We ran r2SCAN on the Pt-Au compound PtAu3 in No. 187 (remark: metallic, and in good metals electrons carry most of the heat) and found that its κe (Wiedemann–Franz, 300 K) is 160 W m⁻¹ K⁻¹, its B/G ratio is 5.03, its vl is 3.42 km s⁻¹, its vt is 1.35 km s⁻¹, its vm is 1.53 km s⁻¹, its θ_Debye is 178 K and its κph,min is 0.52 W m⁻¹ K⁻¹.